{"compound": "WMoRh4", "space_group": "C2/m", "method": "r2SCAN", "C11 [GPa]": 445, "C12 [GPa]": 260, "C13 [GPa]": 157, "C22 [GPa]": 420, "C23 [GPa]": 245, "C33 [GPa]": 486}
{"compound": "MoSe4At", "space_group": "P-1", "method": "r2SCAN+rVV10", "average Bader volume per Mo atom [Å^3]": 13.0, "average Bader volume per Se atom [Å^3]": 27.1, "average Bader volume per At atom [Å^3]": 46.9}
{"compound": "AcBS₃", "space_group": "#33", "method": "HSE06", "calculated direct band gap [eV]": 3.78, "bandgap calculated with spin–orbit coupling (SOC) [eV]": 3.72, "calculated lowest direct bandgap including spin-orbit interaction [eV]": 3.76}
{"compound": "MnV₂Se₄", "space_group": "#12", "method": "r2SCAN", "Bader partial charge averaged over Mn sites [e]": 1.17, "Bader partial charge averaged over V sites [e]": 1.36, "Bader partial charge averaged over Se sites [e]": -0.97}